Task: estimate the DFT (PBEsol) result for barium disulfide (BaS2) (space group Immm) (biaxial ε∥ = +1.2%, (010) plane).
Answer: lowest Γ-point phonon frequency excluding acoustic modes (imaginary reported as negative) 96.42 cm^-1